{"compound": "monoclinic HfO2", "space_group": "P21/c, monoclinic", "system": "Y replacing Hf complexed with S replacing O", "method": "HSE06", "remark": "a level of S_O–Y_Hf may be missing", "net spin moment (charge +3) [μB]": 0, "net spin moment (charge +1) [μB]": 0, "net spin moment (charge -1) [μB]": 0}